DFT results

DFT-HSE06 predicts that ZrNiSi4 in R-3m (remark: doubtful: it includes the strain energy of another functional's geometry) has a heat of formation of -0.42 eV atom⁻¹.
DFT-PBEsol predicts that vanadium rhenium phosphide (VReP<sub>2</sub>) in P-3m1, No. 164 has a heat of formation of -0.61 eV atom⁻¹.
DFT-PBEsol predicts that copper cadmium gallium telluride (CuCd<sub>2</sub>GaTe<sub>4</sub>) in I-4, No. 82 has a heat of formation of -0.30 eV atom⁻¹.
DFT (LDA) predicts that intermetallic Ti<sub>2</sub>AgNiAl<sub>2</sub> in P-6m2, No. 187 (remark: doubtful: it includes the strain energy of another functional's geometry) has a heat of formation of -0.33 eV atom⁻¹.
SCAN predicts that platinum cobalt nickel silicide (PtCoNi<sub>2</sub>Si<sub>2</sub>) in P4mm, No. 99 (remark: doubtful: it includes the strain energy of another functional's geometry) has a heat of formation of -0.54 eV atom⁻¹.
r²SCAN+SOC predicts that ordered Al<sub>0.25</sub>In<sub>0.75</sub>P<sub>0.5</sub>Sb<sub>0.5</sub> in Cm, No. 8 has a heat of formation of -0.31 eV atom⁻¹.
SG4 gives Cu9Sn2Rh in Immm a heat of formation of -0.01 eV atom⁻¹.
PET-OMat-S (machine-learned potential) gives intermetallic LiMoOsAl in F-43m, No. 216 a heat of formation of -0.32 eV atom⁻¹.
DFT-HSE06 predicts that BeCdGe<sub>2</sub>As<sub>4</sub> in I-4, No. 82 has a heat of formation of -0.17 eV atom⁻¹.
DFT-r2SCAN predicts that rubidium lithium bismuth antimonide (Rb<sub>4</sub>Li<sub>2</sub>BiSb) in Amm2, No. 38 has a heat of formation of -0.58 eV atom⁻¹.
r²SCAN+D3(BJ) gives ordered Cd<sub>0.25</sub>Zn<sub>0.75</sub>O in Pmm2, No. 25 (remark: doubtful: it includes the strain energy of another functional's geometry) a heat of formation of -1.52 eV atom⁻¹.
rVV10 predicts that MoReS3Te in P3m1 has a heat of formation of -0.49 eV atom⁻¹.
SevenNet-0 (machine-learned potential) gives Zr<sub>3</sub>BN in R32, No. 155 a heat of formation of -0.99 eV atom⁻¹.
DFT-HSE06 predicts that calcium yttrium aluminum oxide (CaY<sub>2</sub>AlO) in P4/mmm, No. 123 has a heat of formation of -1.39 eV atom⁻¹.
DFT-PBEsol gives cobalt bismuth sulfide (CoBiS) in Pmn2<sub>1</sub>, No. 31 a heat of formation of -0.29 eV atom⁻¹.
PET-OMAD-S (machine-learned potential) predicts that CdGa<sub>4</sub>As<sub>4</sub>S in R3m, No. 160 has a heat of formation of -0.37 eV atom⁻¹.
RPA@r²SCAN predicts that ordered Sc<sub>0.5</sub>In<sub>0.5</sub>N in P4/nmm, No. 129 has a heat of formation of -0.97 eV atom⁻¹.
TM predicts that ZrTiAg in I4mm has a heat of formation of -0.05 eV atom⁻¹.
SG4 predicts that SrZn2As2 in P-3m1 has a heat of formation of -0.62 eV atom⁻¹.
Experimentally, GaAs (F-43m) has a formation enthalpy of -71 kJ/mol (298 K). PET-OMAD-S (machine-learned potential) gives GaAs (gallium monoarsenide) in P6<sub>3</sub>/mmc, No. 194 a heat of formation of -0.02 eV atom⁻¹.
DFT (LDA) gives intermetallic Ti<sub>2</sub>NbFe<sub>2</sub>Pd in I4/mmm, No. 139 (remark: doubtful: it includes the strain energy of another functional's geometry) a heat of formation of -0.42 eV atom⁻¹.
r²SCAN+rVV10 predicts that PdSnSeS<sub>2</sub> in C2/m, No. 12 has a heat of formation of -0.45 eV atom⁻¹.
PET-OMat-S (machine-learned potential) gives intermetallic Sc<sub>3</sub>Ga in I4/mmm, No. 139 a heat of formation of -0.27 eV atom⁻¹.
DFT-HSE06 gives intermetallic MgYScAu<sub>2</sub> in I-4m2, No. 119 a heat of formation of -0.63 eV atom⁻¹.